Computed values

Formula & Symmetry & Method & Remark & Result \\
\hline
MgZn2Hg3S5Se & Cm & GGA-PBEsol & - & hole effective mass (harmonic mean over directions) 0.167 m0; Voigt–Reuss–Hill shear modulus 19.35 GPa; E$_{Hill}$ 52.67 GPa; highest Gamma-point phonon wavenumber of the calculated cell 349.6 cm⁻¹; enthalpy of mixing ΔH$_{mix}$ from the Cm end members MgZn$_{5}$S$_{5}$Se and MgHg$_{5}$S$_{5}$Se 8.293 meV per atom; Voigt-Reuss-Hill Poisson ratio ν$_{VRH}$ 0.361 \\
ZnSnBr$_{6}$ & R$\bar{3}$, No. 148 & mTASK & - & hole effective mass (harmonic mean over directions) 0.846 m0 \\
Ta$_{3}$NbNi$_{4}$Ga$_{4}$ & P$\bar{4}$3m, No. 215 & GGA-PBEsol & doubtful: the gap is so narrow that the bands may be inverted & hole effective mass (harmonic mean over directions) 0.189 m0 \\
Ba$_{2}$MgSeO$_{6}$ & Fm$\bar{3}$m, No. 225 & DFT-LDA & - & hole effective mass (harmonic mean over directions) 1.246 m0; Voigt–Reuss–Hill shear modulus 87.45 GPa; E$_{Hill}$ 217.3 GPa; elastic modulus C$_{11}$ 219.9 GPa; elastic modulus C$_{12}$ 101.2 GPa \\
LaBiAl$_{2}$O$_{6}$ & Imm2, No. 44 & AM05 & - & hole effective mass (harmonic mean over directions) 1.393 m0 \\
CdSnS$_{3}$ & R$\bar{3}$, No. 148 & r2SCAN+SOC & - & hole effective mass (harmonic mean over directions) 0.805 m0 \\
Li$_{2}$Cd$_{2}$PAs & R3m, No. 160 & GGA-PBEsol & doubtful: the gap is so narrow that the bands may be inverted & hole effective mass (harmonic mean over directions) 0.071 m0 \\
MgHg3SeSTe2 & Pm & HLE17 & - & hole effective mass (harmonic mean over directions) 0.139 m0 \\